Simulation summary

compound, space group, system, theory, remark, result
amorphous indium zinc oxide with an atomic In:Zn ratio of 5:1, -, "O atom (bonded to 4 In; 2.80 Å from the defect) at an O vacancy (charge 0; the missing O was bonded to 2 In and 1 Zn; nearest metals In at 1.2 Å, In at 2.1 Å, Zn at 2.2 Å, Zn at 3.1 Å and In at 3.4 Å)", DFT-r2SCAN, not checked against measurements; a learned potential made the glass; with the core hole its sign may differ, "initial-state O 1s core-level binding energy shift relative to the O average in the defect-free film 0.39 eV; O 1s binding energy shift without final-state effects, relative to the same atom in the absence of the defect 0.33 eV"
a single Co adatom on Au(111) under 1.5% of biaxial compression, -, -, r2SCAN+rVV10, not checked against measurements, adatom migration barrier for hopping in the most favorable direction 0.092 eV
amorphous gallium zinc oxide with an atomic Ga:Zn ratio of 1:5, -, "Zn atom (with a share of the trapped electrons; neighbours O at 1.94, 2.02 and 2.06 Å; nearest metal Zn at 2.38 Å; 2.4 Å from the defect) at interstitial H (charge -1; as a hydroxyl; nearest metals Zn at 2.3 Å, Zn at 2.3 Å, Zn at 2.4 Å, Zn at 2.4 Å and Zn at 2.5 Å)", r2SCAN ΔSCF, "not checked against measurements; a learned potential made the glass; it may ionize in a larger cell; metals trap two of the electrons, and in HSE06 such forms are almost never as stable as charge +1; includes a lasting rearrangement of the glass; without the cell's charged background, about 0.2 eV higher per unit of positive charge", zinc 2p core-level binding energy minus its mean value in the film without defects -0.58 eV
ferroelectric lithium metatantalate, R3c, Auᵢ center, DFT-r2SCAN, the guest may have taken a host atom's site; this charge state isn't settled, Bader charge on Au for defect charge state q = +3 1.20 e
substitutional W on the Al site at the NiAl(110)/Ru(0001) coincidence interface, -, "Γ = 1/0.93 atoms/nm², 8:15 interface supercell, twisted by 30°, Ru lattice strained -0.2% and -2.2%", DFT-r2SCAN, "this method missed its lab check; an idealized interface, with no sites tried inside the Ru; the conductor would break within itself first", "Rice-Wang strengthening energy per solute atom (positive = strengthening, negative = embrittling), solute remaining on the NiAl surface 0.37 eV; ΔW_sep (solute on the NiAl fracture surface) 0.06 J m-2"
methyl-terminated OSG (SiCOH) with Me/Si ≈ 0.33 (Si₃₀C₁₀O₅₅H₃₀ cell), -, "reaction Si-CH3 + CH3OH → Si-OCH3 + CH4 of one molecule with one Si-CH3 bond, one bond chosen for a low TS, 1.83 Å long, coordination 3 O + 1 C at the attacked Si and 3 H + 1 Si at the leaving C, angles to the bond at that C 108°, 112°, 113°", transition-state theory on r2SCAN+rVV10, not checked against measurements; the glass is a bond-switching model; no tunnelling or back reaction, "log10 of the pre-exponential factor in s⁻¹ at 900 °C, including the zero-point contribution 12.2"
amorphous In-Ga oxide (In:Ga = 1:1), -, "O atom (bonded to 2 In and 1 Ga at 1.85 to 2.10 Å), defect-free, quenched sample 7", HSE06 on r2SCAN geometries, such values missed their lab check; a learned potential made the glass, ¹⁷O quadrupolar coupling constant C_Q 4.35 MHz
PtAl₂ (platinum dialuminide), Fm3̄m, "freestanding NW (wire axis ∥ [110], D = 0.46 nm), longitudinal transport at 300 K, one 4-atom Al₃Pt unit per period", PBEsol + non-self-consistent spin-orbit coupling on rescaled r2SCAN geometries, not checked against measurements, G_ball (ΔE_F = -0.2 eV) 2.39 G₀; G_ball (ΔE_F = -0.1 eV) 3.12 G₀; G_ball (ΔE_F = +0.1 eV) 3.25 G₀; G_ball (ΔE_F = +0.2 eV) 2.36 G₀
β-trisilicon tetranitride, -, "C_{Si}-Ge_{Si} complex, overall spin moment 0 μB when the defect charge is -2, 1 μB when it is -3, metastable arrangement when it is -2", DFT-HSE06, one charge is never the lowest (negative U), "mass-weighted lattice relaxation ΔQ between the -2 and -3 charge states 5.42 amu^½ Å; max. atomic displacement, -2/-3 0.91 Å"
the reaction SiI3CH2CHCH2* → CH2CHCH2* + SiI3* on Co/Si-terminated CoSi2(110), -, -, harmonic transition-state theory on rev-vdW-DF2, this method missed its lab check on barriers, "log10 k_f(200 °C) in s⁻¹ 1.9; log10 k_f(300 °C) in s⁻¹ 4.0; log10 k_f(400 °C) in s⁻¹ 5.5; common logarithm of the rate constant of the back reaction in s⁻¹ per site, at 300 °C and unit coverages -4.6; log10 of the fraction of gas-phase collisions with the surface that lead to reaction at 300 °C -1.6"
rock-salt TaC, Fm-3m, "Cu migration by the vacancy mechanism, path: the lowest for long-range travel, on Ta's site, paired with a vacancy of Ta", RPBE, a rival form or path lies close; not checked against measurements, "activation volume for migration (positive when the barrier increases with pressure) 7.7 Å³; strain derivative of the migration barrier for biaxial strain in the (001) plane (tensile positive), minimum over orientations -248 meV/%; strain derivative of the migration barrier for biaxial strain in the (001) plane (tensile positive), maximum over orientations -242 meV/%; minimum strain derivative of the migration barrier over orientations, uniaxial stress along [100] (tensile strain positive) -105 meV/%; largest (most positive) strain coefficient of the migration energy among orientations, under uniaxial tension along [100] -101 meV/%"
the reaction (CH3)3CNH2* → CH3C(CH2)(CH3)NH2* + H* on Rh(111) precovered with 9.9 F per nm², -, 1.01 nm² cell, harmonic transition-state theory on optB88-vdW//rev-vdW-DF2, "the same calculation in rev-vdW-DF2 missed its lab check on clean surfaces' barriers; may be too fast, as any rise to the separated fragments isn't counted", log10 k_f(200 °C) in s⁻¹ 6.7; log10 k_f(300 °C) in s⁻¹ 7.7; log10 k_f(400 °C) in s⁻¹ 8.5
gas-phase ion-pair formation e⁻ + Hdmae → NMe2⁺ (rearranged) + CH2CH2OH⁻ + e⁻, -, parent molecule: 2-dimethylaminoethanol, r2SCAN-D4//ωB97X-D3(BJ), not checked against measurements, thermochemical threshold at 0 K 8.53 eV
amorphous In-Ga-Zn oxide (In:Ga:Zn = 1:4:1), -, "O atom (bonded to 1 In, 2 Ga and 1 Zn at 1.85 to 2.21 Å), defect-free, quenched sample 5", HSE06 on r2SCAN geometries, such values missed their lab check; a learned potential made the glass, ¹⁷O quadrupolar coupling constant C_Q 2.77 MHz
monoclinic (P21/c) ZrO2 with Zn on 6.25% of the cation sites and Mo on 6.25% of the cation sites, -, "stress-free, one quasi-random Zr28Zn2Mo2O64 cell", DFT-HSE06, -, "direction-averaged clamped-strain static permittivity 22.0; lowest principal low-frequency permittivity at constant strain, electronic plus ionic 17.6; intermediate principal clamped static permittivity ε^S 23.4; largest eigenvalue of the static dielectric tensor at fixed strain 25.0"
"the aqueous conversion of [Ba(NH3)(H2O)8]²⁺ (capped square antiprismatic, singlet) to [Ba(NH3)(H2O)7]²⁺ (dodecahedral, singlet)", -, balanced by liquid water, PBE0-D3(BJ)/SMD//B3LYP-D4 with no outer waters, not checked against measurements, ΔG° at 25 °C -7.7 kJ/mol
GaP, F-43m, "S on P's site at the Ga core of the Lomer edge dislocation, Burgers vector 1/2⟨110⟩, line along ⟨110⟩, glide plane (001), core structure: 5/7 ring, one defect per 15.4 Å of line", HSE06 on r2SCAN geometries, "the same calculation in r2SCAN missed its lab check in Si; includes the potential of a charged line, which depends on the cell; the crystal between the cell's cores is strongly sheared", "defect–dislocation binding energy for q = +1, positive for attraction 1.00 eV"
3C-carborundum, -, "Fe_{Si} center, q = +2, 2S = 2, no scattering by free electrons or holes", HSE06 (partly with r2SCAN force constants) + T-matrix and Boltzmann transport, "the same calculation in r2SCAN missed its lab check on dopants that give free carriers; the defect's scattering is probably a little low; leaves out scattering by the defect's spin or reorientation; may not be converged in the phonon mesh; from a small supercell, whose images affect the defect strongly", "κ_L at 300 K with 1 × 10¹⁷ defects/cm³ 540 W/m·K; κ_L at 300 K with 1 × 10¹⁸ defects/cm³ 526 W/m·K; κ_ph (T = 300 K, n_def = 1 × 10¹⁹ cm⁻³) 445 W/m·K; lattice thermal conductivity at 300 K for a defect concentration of 1 × 10²⁰ cm⁻³ 256 W/m·K; phonon heat conductivity for 1 × 10²¹ defects per cubic centimeter at 300 K 110 W/m·K"
bare (101̄0) surface of AlN, -, "ordered monolayer of the phosphonic acid C12H24F3O3P (R-PO(OH)2 → RPO3H* + H*, R = 12,12,12-trifluorododecyl, H* on a surface anion), 2-molecule cell, 2.59 molecules/nm²", optB88-vdW on rev-vdW-DF2 geometries, "this kind of calculation missed its lab check; such changes were mostly too negative; protons moved, so the layer isn't quite the equation's product", "vacuum level shift ΔE_vac on coating, excluding band bending 1.49 eV"
cassiterite (tin(IV) oxide), -, "In_{Sn}-In_{Sn} complex, charge 0, spin 1, about Cs symmetry, nucleus: Sn with 6 O at 2.01 to 2.18 Å, 3.96 Å from the atom with the most spin", DFT-HSE06, the isotropic part lacks core polarization, A(¹¹⁹Sn) principal value (smallest in magnitude) 48.0 MHz; A(¹¹⁹Sn) principal value (middle in magnitude) 50.3 MHz; tin-119 hyperfine tensor eigenvalue with the largest absolute value 55.7 MHz
the aqueous oxidation of the Si-H bond of SiH2(GeH3)-H (a cluster model of SiGe) by H2O2 with HF, -, "3 further explicit waters, etchant at 1 mol/L, its parts already together, multistep oxidation", LC-ωPBE-D3(BJ)/SMD//B3LYP-D4, this method missed its lab check; the change with temperature is unreliable, base-10 logarithm of the per-bond Eyring rate in s⁻¹ at 80 °C and a pre-associated etchant concentration of 1 mol L⁻¹ -12.1
bare Cu(100), -, "ordered monolayer of the sulfonic acid C4H10O3S (R-SO3H → RSO3* + ½ H2, R = butyl), 5.26 molecules per nm², 2 per cell", r2SCAN+rVV10 on rev-vdW-DF2 geometries, this kind of calculation missed its lab check; such changes were mostly too negative, work function difference (coated minus uncoated) -0.59 eV
amorphous indium zinc oxide with an atomic In:Zn ratio of 2:1, -, "O atom (neighbours In at 2.07 Å (which has 5 O), In at 2.13 Å (5 O), In at 2.17 Å (5 O), In at 2.42 Å (6 O); 3.99 Å from the defect) at an O vacancy (charge +2; the missing O was bonded to 2 In and 1 Zn; nearest metals Zn at 1.5 Å, In at 2.1 Å, Zn at 2.7 Å, In at 2.9 Å and Zn at 3.1 Å), broadened by 1 eV, energy scale aligned to the experimental peak of ZnO", r2SCAN with half a core hole, such values missed their lab check; a learned potential made the glass, "E_onset (O K-edge, σ = 0.25 Mb) 530.98 eV; centroid energy of the O K-edge absorption spectrum between 528 and 548 eV 538.50 eV; oxygen K-edge absorption peak energy (1st of 2 peaks) 532.4 eV; O K-edge XAS peak position (peak 2 of 2) 537.1 eV"
the gas-phase ligand exchange Co(acac)2 + SiH(CH3)3 → CoH(acac) + Si(CH3)3(OC(CH3)(CHC(CH3)(O))), -, acac: acetylacetonate, r2SCAN-D4//ωB97X-D3(BJ), not checked against measurements, molar reaction enthalpy Δ_rH at T = 298 K 143.7 kJ/mol